Calculated properties

At the DFT-r2SCAN level, a Zn atom (bonded to 4 O; 3.37 Å from the defect) at an O vacancy (charge 0; the missing O was bonded to 1 In, 1 Ga and 1 Zn; nearest metals Ga at 1.5 Å, In at 1.9 Å, Zn at 3.0 Å, Zn at 3.4 Å and Zn at 3.7 Å) in amorphous InGaZnO4 with a low mass density of 5.24 g cm⁻³ (remark: such values missed their lab check; a learned potential made the glass) shows a ⁶⁷Zn NMR quadrupolar coupling parameter C_Q of -15.4 MHz and a quadrupole asymmetry parameter η of 0.72.